Calculations on a sheet of Hf<sub>2</sub>TiSnS<sub>8</sub> (C2/m, no. 12) (1-layer-thick film) with DFT (r2SCAN) yield an electron affinity of 5.8 eV.
With rVV10, we obtain for a sheet of LiH<sub>2</sub>N (C2/c, no. 15) (thickness of 3 layers) an electron affinity of 1.9 eV.
Calculations on a RbMoTeO<sub>6</sub>(11-20) slab (P312, no. 149) (10.7 Å thick layer) with DFT (LDA) yield an electron affinity of 4.9 eV.
Calculations on an AgZnVO<sub>4</sub>(100) slab (I-4, no. 82) (7.6 Å thick layer) with PBEsol+U yield an electron affinity of 4.4 eV.
Calculations on a La<sub>2</sub>NiTiO<sub>6</sub>(11-20) slab (R-3, no. 148) (8.3 Å thick layer) with DFT (PBEsol) (remark: not the ground state) yield an electron affinity of 4.3 eV.
With WC, we obtain for a K<sub>2</sub>HgCl<sub>4</sub>(010) slab (C2/m, no. 12) (10.4 Å thick layer) an electron affinity of 4.4 eV.
With HISS, we obtain for a neutral F vacancy (site 3 of 3) in a sheet of Sn2HfF8 (33-atom cell) (remark: doubtful) an electron affinity of 3.0 eV.
With N12, we obtain for the (100) surface of RaAgPoF (P4/nmm) (9.4 Å film) an electron affinity of 2.7 eV.
Calculations on a sheet of Ge<sub>2</sub>SnF<sub>8</sub> with HISS yield an electron affinity of 2.7 eV.
With HISS, we obtain for a NaYTl<sub>2</sub>Cl<sub>6</sub>(10-10) slab (R-3, no. 148) (8.7 Å thick layer) an electron affinity of 2.4 eV.
Calculations on a Pb<sub>3</sub>Sn<sub>2</sub>Se<sub>2</sub>Te<sub>3</sub>(11-20) slab (R3m, no. 160) (4.4 Å thick layer) with DFT (PBEsol) yield an electron affinity of 3.6 eV.
With TASK, we obtain for an anti-B-sesquioxide-type Mg<sub>3</sub>N<sub>2</sub>(001) slab (10.6 Å thick layer) an electron affinity of 2.6 eV.
Calculations on a Ga<sub>2</sub>Al<sub>2</sub>P<sub>3</sub>As(11-20) slab (P3m1, no. 156) (7.8 Å thick layer) with hybrid DFT (HSE06) yield an electron affinity of 3.6 eV.
Calculations on V<sub>Se</sub><sup>0</sup> in a sheet of HfSeHBr (calculated in a cell of 36 atoms) with WC (remark: doubtful) yield an electron affinity of 4.2 eV.
With r2SCAN+D3(BJ), we obtain for an InGa<sub>3</sub>N<sub>2</sub>As<sub>2</sub>(010) slab (Cm, no. 8) (3.6 Å thick layer) an electron affinity of 3.3 eV.
With HISS+SOC, we obtain for a sheet of MgPb<sub>2</sub>I<sub>6</sub> (C2/m, no. 12) (1-layer-thick film) an electron affinity of 4.0 eV.
Calculations on a Pb<sub>4</sub>CdSTe<sub>4</sub>(11-20) slab (R-3m, no. 166) (8.8 Å thick layer) with r2SCAN+rVV10 yield an electron affinity of 3.7 eV.
With DFT (r2SCAN), we obtain for a (100) film of Rb<sub>2</sub>NaMnF<sub>6</sub> (approx. thickness 12 Å, H instead of the outermost F) an electron affinity of 4.0 eV.
Calculations on a neutral W vacancy (12-fold site) in a sheet of WSTe (36-atom cell) with vdW-DF-cx yield an electron affinity of 4.5 eV.
Calculations on a KCaClBr<sub>2</sub>(100) slab (Cmcm, no. 63) (8.4 Å thick layer) with r2SCAN+D3(BJ)-ATM yield an electron affinity of 2.0 eV.
With HSEsol, we obtain for the (010) surface of RbNbS3 (Cmc21) (6.1 Å film) an electron affinity of 4.4 eV.
Calculations on a Hg<sub>2</sub>SSe(110) slab (I-42d, no. 122) (8.5 Å thick layer) with DFT (r2SCAN) yield an electron affinity of 4.7 eV.
With r2SCAN+rVV10, we obtain for the (11-20) surface of Al4P2AsSb (P3m1) (10.0 Å film) an electron affinity of 3.8 eV.
Calculations on the (110) surface of HgZnSe2 (I-42d) (8.3 Å film) with DFT (LDA) yield an electron affinity of 4.7 eV.
Calculations on a neutral I vacancy (2-fold site) in a sheet of YI3 (32-atom cell) with DFT (PBEsol) yield an electron affinity of 3.8 eV.
Calculations on a PbTe<sub>2</sub>(001) slab (Pa-3, no. 205) (7.6 Å thick layer) with HLE16 yield an electron affinity of 4.3 eV.
Calculations on a sheet of Pt3TeS5 (Cm) (1 layer) with OFR2 (remark: doubtful) yield an electron affinity of 4.1 eV.
With DFT (r2SCAN), we obtain for a Cs<sub>2</sub>ReFBr<sub>5</sub>(100) slab (I4mm, no. 107) (3.7 Å thick layer) (remark: not the ground state) an electron affinity of 3.8 eV.
With rVV10, we obtain for a sheet of CoBr2 (P-3m1) (2 layers) an electron affinity of 5.8 eV.
With HISS, we obtain for a (100) film of Al2BP3 (about 7 Å thick (on the ordered crystal's own axes)) an electron affinity of 4.5 eV.
With HISS, we obtain for Sn<sub>Si</sub> in a sheet of SiTe<sub>2</sub> (1/8 substitution) (remark: doubtful) an electron affinity of 3.7 eV.
With DFT (PBEsol), we obtain for an AgHg<sub>2</sub>AlSe<sub>4</sub>(100) slab (I-42m, no. 121) (6.0 Å thick layer) an electron affinity of 4.2 eV.